Simulation summary

r2SCAN+rVV10 predicts that vacancy-compensated Ca-doped Pca2₁ Hf0.5Zr0.5O2, Ca on 6.25% of cation sites and vacancies on 3.12% of O sites ((001)-oriented film at +2% biaxial strain, single Hf15Zr15Ca2O62 special quasirandom structure) has a Q_Bader(Ca), mean of 1.59 e, a Q_Bader(Hf), mean of 2.73 e, a Q_Bader(Zr), mean of 2.68 e and a Q_Bader(O), mean of -1.36 e.
rev-vdW-DF2//r2SCAN+rVV10 predicts that methoxo(methyl)bis(methylcyclopentadienyl)hafnium adsorbed on amorphous SiO2 with 4.1 OH/nm² (1.45 nm² supercell) (remark: not checked against measurements; one patch of a glass that a learned potential made; the reference surface relaxed to a lower form; the slab has a lower form) has a molecular adsorption energy, E(surface + molecule) − E(surface) − E(molecule) of -1.45 eV.
a collision-limit estimate on CCSD(T)//PBE0-D3(BJ) gives the gas-phase reaction SbMe2(tBu) → SbMe2 + tBu (remark: not checked against measurements) a maximum possible log10 k∞ at 200 °C, k∞ in s⁻¹ of -4.6, a maximum possible log10 k∞ at 300 °C, k∞ in s⁻¹ of -0.3 and a maximum possible log10 k∞ at 400 °C, k∞ in s⁻¹ of 2.6.
HSE06 at r2SCAN's lattice gives a complex of a substitutional fluorine impurity at the oxygen site and an interstitial hydrogen atom (F_O–H_i) in theta-aluminum(III) oxide (net charge 0, oxygen site of coordination number 3, defect symmetry C1) a defect bond length d_H-Al (shortest) of 1.605 angstrom and an average distance between the defect F atom and 2 neighboring Al atoms of 1.896 angstrom.
ωB97M-V/C-PCM//B3LYP-D4 gives the aqueous cleavage of the Si-N bond of SiCl(OH)2-NHSiH3 (a cluster model of nitride with leftover Cl) by HF (3 additional explicit H₂O, etchant at 1 mol L⁻¹, associative reaction path) (remark: this method missed its lab check; ωB97M-V's Si-N barriers are far below those from measured etch rates) a ΔG‡(25 °C, largest rise from reactants or any earlier minimum) of 50.8 kJ/mol and a log10 of the pseudo-first-order Eyring rate constant per bond in s⁻¹ at 25 °C and 1 mol/L etchant of 3.9.
rev-vdW-DF2 predicts that a bilayer of WSSe (Se-W-S from the bottom) on WSe2 sliding from AbA BaB to AbA CbC stacking (sites lettered from the bottom, anions in capitals, strained to a common lattice) (remark: not checked against measurements) has an a-axis lattice constant of 3.265 angstrom, a change in the electrostatic potential step (top vacuum minus bottom vacuum) of 7.2 mV and a switchable out-of-plane polarization P_2D (half the absolute change in dipole per area) of 0.032 pC/m.
harmonic transition-state theory on RPBE//rev-vdW-DF2 predicts that the reaction CH3O* → CH3* + O* on Si-terminated ZrSi2(021) (axes c < a < b) has a log10 of the rate constant of the forward reaction in s⁻¹ at 200 °C of -2.9, a log10 of the rate constant of the forward reaction in s⁻¹ at 300 °C of -0.1, a log10 of the rate constant of the forward reaction in s⁻¹ at 400 °C of 1.9 and a log10 of the reverse rate constant in s⁻¹ at 300 °C, per site at unit coverages of -10.9.
r2SCAN+rVV10//rev-vdW-DF2 gives the reaction IrH(PF3)4(g) + 10 Al(CH3)2Cl(g) + 13 H2(g) → IrAl(s) + 5 Al(CH3)Cl2(g) + 4 AlF3(g) + 15 CH4(g) + 4 PH3(g) (remark: this method missed its lab check, putting depositions too far uphill) an E_elec(products) − E_elec(reactants) of -18.55 eV, a reaction free energy at 200 °C with each gas at 1 bar of -19.32 eV, a reaction free energy at 300 °C with each gas at 1 bar of -19.72 eV and a reaction free energy at 400 °C with each gas at 1 bar of -20.05 eV.